DFT results

Calculations on Ca4Ga2N (calcium gallium nitride) [No. 141] with PET-OMAD-S (machine-learned potential) (remark: without LO-TO splitting) yield a highest-frequency Γ mode without LO–TO splitting of 423 cm^-1.

Calculations on the (101) surface of Ba9In4 [I4/m] (16.2 Å film) with HSE06 yield a WF of 2.24 eV.

Calculations on a (100)-oriented surface of Mn-Fe-Ni compound MnFe5Ni6 [No. 12] (12.2 Å thick film) with r²SCAN (remark: doubtful: this method may have relaxed the cell to another structure than the given one) yield a surface energy σ of 2.20 J m⁻².

With GGA-PBEsol, we obtain for sodium at the calcium position in Ca3InO (calcium indium oxide) [No. 221] (Na doping level: 8.33%) a D(E) averaged from about 0.4 eV below to about 0.4 eV above EF of 0.510 states/eV per atom.

Calculations on neutral antisite ruthenium on the iridium sublattice in W-Mo-Ru-Ir compound WMoRu4Ir2 [No. 38] (simulation box of 32 atoms) with r²SCAN yield an average outward displacement of the defect's nearest neighbors of -0.006 Å and a maximum host-atom displacement of 0.015 Å.

With LAK, we obtain for the GeHfO8Sn2 (010) surface [No. 65] (10.0 Å thick film) (remark: doubtful: it includes the strain energy of another functional's geometry) a surface energy σ of 1.40 J m⁻².

With r2SCAN+D3(BJ), we obtain for ZrSe2 [P63mc] an orientationally averaged effective hole mass (harmonic average) of 0.354 m0.

Calculations on the AsPtSb (001) surface [No. 198] (6.2 Å thick film) with HSE06 yield a calculated lowest direct band-gap energy E_dir of 0.686 eV.

With r²SCAN, we obtain for indium at the calcium position in BiCaIO2 [No. 107] (1 out of 5) a length of lattice vector a of 3.995 Å, a c-axis length of 13.42 Å, an average distance from the dopant site to its 4 nearest neighbors of 2.235 Å and a change in average atomic volume of -0.555 %.

With r²SCAN, we obtain for a (100)-oriented surface of Ti3B4 (titanium boride) [No. 71] (7.6 Å thick film) a mean nearest-neighbour distance of 1.985 Å, a separation of the film's two opposite outermost atomic planes of 6.198 Å and a minimum distance between any two atoms of 1.710 Å.

With HSE06, we obtain for Ba2ScSnO6 (barium scandium tin oxide) [No. 123] a calculated band gap of 0.00 eV.

Calculations on the (001) surface of Mn5Fe2 [C2/c] (15.6 Å film) with GGA-PBEsol (remark: doubtful) yield a WF of 4.22 eV.

Calculations on Sn substituting for Te in chalcopyrite CuGaTe2 [I-42d] (1 in 16) with r²SCAN yield a length of lattice vector a of 6.016 Å, a c-axis length of 12.09 Å, an average distance from the dopant site to its 4 nearest neighbors of 2.616 Å and a change in average atomic volume of 0.031 %.

With GGA-PBEsol, we obtain for a (10-10)-oriented surface of Co-Pt compound CoPt2 [No. 189] (18.9 Å thick film) a net spin moment of 0.93 μB/atom.

With SG4, we obtain for the D024 Pt3Zr (0001) surface (11.5 Å thick film) (remark: doubtful: it includes the strain energy of another functional's geometry) a surface energy σ of 2.22 J m⁻².

Calculations on a (100)-oriented surface of ThOsSi3 (thorium osmium silicide) [No. 107] (10.5 Å thick film) with r²SCAN yield a surface energy σ of 1.59 J m⁻².

Calculations on neutral antisite gallium on the selenium sublattice (site 1 of 2) in As2GaSe3Y6 [No. 12] (simulation box of 36 atoms) with MS-PBEl yield a D(E) averaged from about 0.4 eV below to about 0.4 eV above EF of 0.294 states/eV per atom.

Calculations on the Cd2S2SeSn (11-20) surface [No. 156] (9.9 Å thick film) with GGA-PBEsol yield a CBM depth below vacuum of 4.34 eV.

Calculations on Cd substituting for Li (site 3 of 3) in Li2NbO3 [C2/m] (1 in 12) with r²SCAN yield a total spin magnetic moment of the cell of 1 Bohr magnetons and a largest single-site spin moment (m_max) of 0.121 Bohr magnetons.

With GGA-PBEsol, we obtain for a (001)-oriented surface of TaGe (tantalum germanide) [No. 198] (7.6 Å thick film) a D(E) averaged from about 0.2 eV below to about 0.2 eV above EF of 0.536 states/eV per atom.

Calculations on phosphorus at the oxygen position (next to 2 Ca and 3 In) in CaIn2O4 (calcium indium oxide) [No. 63] (1 out of 16) with AM05 (remark: doubtful: it includes the strain energy of another functional's geometry) yield a substitution energy of 5.93 eV.

With vdW-DF2, we obtain for a (010)-oriented surface of Mo2N3 (molybdenum nitride) [No. 8] (8.5 Å thick film) a WF of 4.74 eV.

With r²SCAN, we obtain for Zn substituting for B in AgBO2 [C2/m] (1 in 8) a length of lattice vector a of 9.973 Å, a unit-cell parameter b of 4.225 Å, a c-axis length of 5.101 Å, an average distance from the dopant site to its 4 nearest neighbors of 1.912 Å and a change in average atomic volume of 3.171 %.

In experiments on undoped Tl3TaS4 (I-43m), the band gap is 2.6 eV. With GGA-PBEsol, we obtain for lead at the thallium position in Tl3TaS4 (thallium tantalum sulfide) [No. 217] (1 out of 12) a calculated maximum gap around the Fermi energy of 2.065 eV and a calculated highest occupied to lowest unoccupied eigenvalue gap of 0.000 eV.